First-principles data

We ran vdW-DF-cx on neutral Mo on the Co site (next to 6 Co, 1 Mo, 2 Ni and 3 Ti) in Co6MoNi3Ti2 in R3m, #160 (36-atom supercell) and found that its density of states within about 0.4 eV of the Fermi level is 1.013 states/eV per atom.
We ran MACE-MPA-0+D3(BJ) (machine-learned potential) on a Cl-for-S substitution in HgMgS2 in I-42d, #122 (substitution level 1/16) and found that its substitution energy is -0.69 eV.
When a Ta-for-Sc substitution in LaMgPd4Sc2 in R-3m, #166 (substitution level 1/8) is calculated with HSE, the density of states within about 0.4 eV of the Fermi level is 0.535 states/eV per atom.
When a (101)-oriented surface of As2PdY in P4/nmm, #129 (film thickness 11.1 Å) is calculated with r²SCAN, the density of states within about 0.2 eV of the Fermi level is 0.540 states/eV per atom.
We ran PET-MAD-S 1.6 (machine-learned potential) on AlPo2Tl in I4/mcm, #140 and found that its bulk modulus is 23 GPa.
When a Sc-for-Sr substitution in CaSn2SrZn2 in P3m1, #156 (substitution level 1/4) is calculated with rev-vdW-DF2 (remark: doubtful: it includes the strain energy of another functional's geometry), the substitution energy is 0.86 eV.
When a vanadium-for-Mn substitution in Co3FeMnNi3 in Pmmm, #47 (substitution level 1/4) is calculated with r²SCAN (remark: doubtful), the substitution energy is 0.03 eV.
When neutral Cd on the Au site in AuCdCsSe2 in C2/m, #12 (30-atom supercell, elemental reference states) is calculated with HSE (remark: doubtful: it includes the strain energy of another functional's geometry), the formation energy is 1.06 eV.